Computed values

TiCr2S6 (space group No. 12), +0.75% uniaxial deformation along [010] by rVV10 => magnetic moment per atom 0.48 μ_B/atom
Fe2Pd3Ni3 (space group No. 47) by GAM => magnetic moment per atom 1.20 μ_B/atom
La2CrAlO6 (space group P4/mmm) by PBEsol (remark: not the ground state) => magnetic moment per atom 0.30 μ_B/atom
Ba2FeBiO6 (space group No. 225) by AM05 (remark: not the ground state) => magnetic moment per atom 0.29 μ_B/atom
Ta2VSnSe8 (space group P3m1), -3% uniaxial strain along [11-20] by r²SCAN => magnetic moment per atom 0.10 μ_B/atom
Mn4Fe2Pd2CoNi3 (space group No. 107) by r2SCAN-L => magnetic moment per atom 2.08 μ_B/atom
potassium manganese chloride (space group No. 221), at 1 GPa by HSE06 => magnetic moment per atom 0.00 μ_B/atom
MnCrP2 (space group No. 194), cell parameters taken from MnWP2 by AM05 => magnetic moment per atom 0.41 μ_B/atom
CrTi2NbN4 (space group No. 12) by PBEsol => magnetic moment per atom 0.10 μ_B/atom
MoZrV2Se8 (space group No. 10), at 1 GPa by r2SCAN+D3(BJ) => magnetic moment per atom 0.29 μ_B/atom
MnIr3 (space group No. 139), ↑↑↓ by PBEsol => magnetic moment per atom 0.14 μ_B/atom
CoNi2Pd (space group No. 123), +2% biaxial strain in (001), no Poisson relaxation by PBEsol => magnetic moment per atom 0.84 μ_B/atom